DFT results

* W4AlIn3O16 in P-1, No. 2: r²SCAN average distance from In to its 6 nearest neighbors 2.163 Å
* (0 0 1) WCr surface in Imma, No. 74, d_slab = 4.3 Å: HISS+SOC D(E) averaged from about 0.2 eV below to about 0.2 eV above E_F 0.536 states/eV per atom
* YPt4GaAl2 in R-3m, No. 166: HSE06 D(E) averaged from about 0.4 eV below to about 0.4 eV above E_F 0.179 states/eV per atom
* cadmium iron oxide (CdFe2O4) in I4_1/amd, No. 141: HISS computed widest band gap in the vicinity of the Fermi level 4.029 eV, computed energy gap between occupied and unoccupied states 4.029 eV, maximum local spin moment 4.252 μ_B; vs measured: CdFe2O4 (Fd-3m): band gap = 2.3 eV (n-type electrode)
* (1 0 1) Nb3B2 surface in P4/mbm, No. 127, d_slab = 4.3 Å: BEEF-vdW vacuum work function 3.97 eV; vs measured: Nb3B2 (P4/mbm): work function = 3.37 eV (298 K)
* Cs2KMoBr3Cl3 in Fmm2: optPBE-vdW average volume per atom 34.8 Å³/atom
* barium yttrium tantalate (Ba2YTaO6) in I4/m, No. 87, Ca_Y defect, 1 in every 4 substituted: r2SCAN+D3(BJ) net spin magnetisation per cell 0.993 μ_B, maximum local spin moment 0.064 μ_B
* LaRhPF in P4/nmm, (100) surface, 7.8 Å film: PBEsol vacuum work function 3.60 eV
* (1 0 0) TaNb6Mo2 surface in C2/m, No. 12, d_slab = 9.7 Å: r²SCAN computed VBM–CBM gap 0.00 eV
* MnAu4Ag in P4/mmm: r²SCAN (remark: not the ground state) average volume per atom 17.3 Å³/atom
* WMo2Cr in F-43m, No. 216: LDA (remark: doubtful) magnetic moment 0.05 μB per atom
* BaPdCuGa in R3m, No. 160: r²SCAN unit cell dimension a 4.392 Å, lattice parameter c 16.79 Å, mass density 6.698 g/cm3, mean NN distance 2.704 Å, shortest interatomic distance d_min 2.556 Å
* Ba2AuO2Cl in R-3m, No. 166, V_Au^{0} defect, supercell of 42 atoms: r²SCAN average displacement of first-nearest-neighbor atoms away from the defect site 0.224 Å, maximum atomic displacement in the host lattice 0.224 Å
* lead monoselenide (PbSe) in P6_3/mmc, No. 194: r²SCAN unit cell dimension a 4.274 Å, lattice parameter c 7.558 Å, mass density 7.950 g/cm3, mean NN distance 3.108 Å, average distance from Se to its 6 nearest neighbors 3.108 Å; vs measured: PbSe (Fm-3m): density = 8.1 g/cm³ (300 K)
* (0 1 0) Na2CrF4 surface in P2_1/c, No. 14, d_slab = 14.0 Å: HSE06 surface formation energy 0.37 J/m^2
* (0 0 1) Sn2GeSi surface in P2_1/m, No. 11, hydrogen-terminated film, 14.0 Å thick: r²SCAN E_vac − E_CBM 3.99 eV